First-principles data

| compound | theory | remark | result |
|---|---|---|---|
| a-Ti-Bi-Ge-O (cation ratio Ti:Bi:Ge = 50:45:5) | r2SCAN+rVV10 | a learned potential made the glass; this method failed its lab check; its conductivities tend to be low | Allen-Feldman thermal conductivity at 600 K 0.869 W m-1 K-1 |
| a-Ti-Zr-Nb-Si-O (cation ratio Ti:Zr:Nb:Si = 38:30:19:13) | r2SCAN+rVV10 | a learned potential made the glass; this method failed its lab check; its conductivities tend to be low | Allen-Feldman thermal conductivity at 600 K 1.14 W m-1 K-1 |
| a-Al-Ge-Zr-La-O (cation ratio Al:Ge:Zr:La = 36:30:19:15) | r2SCAN+rVV10 | a learned potential made the glass; this method failed its lab check; its conductivities tend to be low | Allen-Feldman thermal conductivity at 100 K 0.415 W m-1 K-1; Allen-Feldman thermal conductivity at 150 K 0.582 W m-1 K-1; Allen-Feldman thermal conductivity at 200 K 0.701 W m-1 K-1; Allen-Feldman thermal conductivity at 250 K 0.787 W m-1 K-1; Allen-Feldman thermal conductivity at 400 K 0.929 W m-1 K-1; Allen-Feldman thermal conductivity at 500 K 0.974 W m-1 K-1 |
| a-Hf-Mg-La-O (cation ratio Hf:Mg:La = 55:40:5) | r2SCAN+rVV10 | a learned potential made the glass; this method failed its lab check; its conductivities tend to be low | Allen-Feldman thermal conductivity at 100 K 0.395 W m-1 K-1; Allen-Feldman thermal conductivity at 150 K 0.561 W m-1 K-1; Allen-Feldman thermal conductivity at 200 K 0.686 W m-1 K-1; Allen-Feldman thermal conductivity at 250 K 0.775 W m-1 K-1; Allen-Feldman thermal conductivity at 400 K 0.915 W m-1 K-1; Allen-Feldman thermal conductivity at 500 K 0.957 W m-1 K-1 |
| amorphous Ta/Si-doped ZrO2 (9 cation % Ta and 6 cation % Si) | r2SCAN+rVV10 | a learned potential made the glass; this method failed its lab check; its conductivities tend to be low | Allen-Feldman thermal conductivity at 600 K 1.16 W m-1 K-1 |
| a-Si0.443C0.139N0.418:H (21 at.% H, 2.278 g/cc) | r2SCAN+rVV10 | a learned potential made the glass; this method failed its lab check; its conductivities tend to be low | Allen-Feldman thermal conductivity at 600 K 1.11 W m-1 K-1 |
| amorphous Sn64Zn25Ge11 oxide | r2SCAN+rVV10 | a learned potential made the glass; this method failed its lab check; its conductivities tend to be low | Allen-Feldman thermal conductivity at 100 K 0.432 W m-1 K-1; Allen-Feldman thermal conductivity at 150 K 0.575 W m-1 K-1; Allen-Feldman thermal conductivity at 200 K 0.673 W m-1 K-1; Allen-Feldman thermal conductivity at 250 K 0.742 W m-1 K-1; Allen-Feldman thermal conductivity at 400 K 0.849 W m-1 K-1; Allen-Feldman thermal conductivity at 500 K 0.882 W m-1 K-1 |
| amorphous germanium-arsenic-antimony-selenium (23 at.% Ge, 18 at.% As, 18 at.% Sb and 41 at.% Se) | r2SCAN+rVV10 | a learned potential made the glass; this method failed its lab check; its conductivities tend to be low | Allen-Feldman thermal conductivity at 600 K 0.157 W m-1 K-1 |
| amorphous indium-silicon-arsenic-sulfur (10 at.% In, 13 at.% Si, 6 at.% As and 71 at.% S) | r2SCAN+rVV10 | a learned potential made the glass; this method failed its lab check; its conductivities tend to be low | Allen-Feldman thermal conductivity at 100 K 0.147 W m-1 K-1; Allen-Feldman thermal conductivity at 150 K 0.162 W m-1 K-1; Allen-Feldman thermal conductivity at 200 K 0.170 W m-1 K-1; Allen-Feldman thermal conductivity at 250 K 0.174 W m-1 K-1; Allen-Feldman thermal conductivity at 400 K 0.180 W m-1 K-1; Allen-Feldman thermal conductivity at 500 K 0.181 W m-1 K-1 |
| a-Ta-Ge-O (cation ratio Ta:Ge = 61:39) | r2SCAN+rVV10 | a learned potential made the glass; this method failed its lab check; its conductivities tend to be low | Allen-Feldman thermal conductivity at 600 K 0.703 W m-1 K-1 |
| amorphous C55Si45 at 2.660 g/cm³ | r2SCAN+rVV10 | a learned potential made the glass; the glass is under strong stress; this method failed its lab check; its conductivities tend to be low | Allen-Feldman thermal conductivity at 100 K 0.580 W m-1 K-1; Allen-Feldman thermal conductivity at 150 K 0.908 W m-1 K-1; Allen-Feldman thermal conductivity at 200 K 1.13 W m-1 K-1; Allen-Feldman thermal conductivity at 250 K 1.29 W m-1 K-1; Allen-Feldman thermal conductivity at 400 K 1.52 W m-1 K-1; Allen-Feldman thermal conductivity at 500 K 1.59 W m-1 K-1 |
| amorphous arsenic-selenium-sulfur (26 at.% As, 41 at.% Se and 33 at.% S) | r2SCAN+rVV10 | a learned potential made the glass; this method failed its lab check; its conductivities tend to be low | Allen-Feldman thermal conductivity at 100 K 0.136 W m-1 K-1; Allen-Feldman thermal conductivity at 150 K 0.143 W m-1 K-1; Allen-Feldman thermal conductivity at 200 K 0.146 W m-1 K-1; Allen-Feldman thermal conductivity at 250 K 0.148 W m-1 K-1; Allen-Feldman thermal conductivity at 400 K 0.150 W m-1 K-1; Allen-Feldman thermal conductivity at 500 K 0.150 W m-1 K-1 |
| a-Al26.1Si14.1O44.9N15 | r2SCAN+rVV10 | a learned potential made the glass; this method failed its lab check; its conductivities tend to be low | Allen-Feldman thermal conductivity at 600 K 1.63 W m-1 K-1 |
| amorphous N55Si30B15 at 2.854 g/cm³ | r2SCAN+rVV10 | a learned potential made the glass; this method failed its lab check; its conductivities tend to be low | Allen-Feldman thermal conductivity at 100 K 0.489 W m-1 K-1; Allen-Feldman thermal conductivity at 150 K 0.817 W m-1 K-1; Allen-Feldman thermal conductivity at 200 K 1.08 W m-1 K-1; Allen-Feldman thermal conductivity at 250 K 1.28 W m-1 K-1; Allen-Feldman thermal conductivity at 400 K 1.64 W m-1 K-1; Allen-Feldman thermal conductivity at 500 K 1.77 W m-1 K-1 |
| a-La-Mg-O (cation ratio La:Mg = 75:25) | r2SCAN+rVV10 | a learned potential made the glass; this method failed its lab check; its conductivities tend to be low | Allen-Feldman thermal conductivity at 600 K 0.829 W m-1 K-1 |
| a-Ta-Hf-Nb-O (cation ratio Ta:Hf:Nb = 73:19:8) | r2SCAN+rVV10 | a learned potential made the glass; this method failed its lab check; its conductivities tend to be low | Allen-Feldman thermal conductivity at 100 K 0.356 W m-1 K-1; Allen-Feldman thermal conductivity at 150 K 0.479 W m-1 K-1; Allen-Feldman thermal conductivity at 200 K 0.569 W m-1 K-1; Allen-Feldman thermal conductivity at 250 K 0.636 W m-1 K-1; Allen-Feldman thermal conductivity at 400 K 0.752 W m-1 K-1; Allen-Feldman thermal conductivity at 500 K 0.790 W m-1 K-1 |